Within r2SCAN, NbTl2IO6 (R3m) is found to have a volume of 16.0 Å^3/atom.
MoLaRa2O6 (Fm-3m) was studied in r2SCAN, where its volume equals 16.4 Å^3/atom.
InAgAuY (F-43m) was studied in PET-OMat-S (machine-learned potential), where its longitudinal sound velocity v_l (polycrystalline) equals 3.282 km s⁻¹, its aggregate shear-wave velocity V_S equals 1.409 km s⁻¹ and its elastic-constant Debye temperature T_D equals 171.1 K.
zirconium monosulfide (ZrS) (P4/nmm) (biaxially strained by +1.6% in the (110) plane) was studied in PBEsol, where its density of states within about 0.2 eV of the Fermi energy equals 0.689 states/eV per atom, its strain energy per atom equals 9.109 meV/atom and its mean in-plane normal stress in the tension-positive convention equals 4.877 GPa.
RhW2 (Fd-3m) was studied in PBEsol, where its D_calc equals 16.43 g/cm3, its ⟨d_NN⟩ equals 2.709 Å, its unit cell dimension a equals 7.246 Å and its ⟨d⟩ from the W site to its 6 NNs equals 2.562 Å.
Within LDA, Pb2SrSiCl2 (Immm) is found to have a volume of 28.8 Å^3/atom.
Al2InN3 (I-4m2) (external pressure of 10 GPa) was studied in r2SCAN (remark: without LO-TO splitting), where its maximum zone-center phonon frequency (no LO-TO splitting) equals 780 cm^-1.
W3Mo (P2/m) was studied in optB88-vdW, where its volume equals 16.1 Å^3/atom.